Simulation summary

compound & symmetry & system & theory & remark & result \\
\hline
Al4Au4NbV3 & C2/m, no. 12 & - & PBEsol & not the ground state & magnetic moment 0.41 μ_B/atom \\
Ag2Al2La & I4/mmm, no. 139 & under an applied pressure of 6 GPa & LDA & - & electronic DOS in a window of about ±0.2 eV centered on the Fermi energy 0.590 states/eV per atom \\
PSr & P-6m2, no. 187 & - & RPA@r2SCAN & - & ΔH_f -1.17 eV/atom \\
Mg6SSe5 & C2/m, no. 12 & - & PBEsol & doubtful & electron effective mass 0.29 m₀ \\
AsCaClMg & R-3m, no. 166 & under an applied pressure of 3 GPa & r2SCAN+D3(BJ) & without LO-TO splitting & maximum zone-center phonon frequency (no LO-TO splitting) 314 cm⁻¹ \\
AgIn5 & P4/mmm, no. 123 & - & PBEsol & without LO-TO splitting & maximum zone-center phonon frequency (no LO-TO splitting) 115 cm⁻¹ \\
InRh2Sc & Fm-3m, no. 225 & - & PBEsol & - & electronic DOS in a window of about ±0.2 eV centered on the Fermi energy 0.238 states/eV per atom; ⟨v_F⟩ 4.469 10⁵ m/s \\
BaHfP2O8 & C2/m & +1.5% uniaxial strain along [001], other dimensions held & PET-OMat-S (machine-learned potential) & - & E_strained − E_unstrained 1.064 meV atom⁻¹; longitudinal stress in uniaxial tension (+) or compression (−) 1.449 GPa \\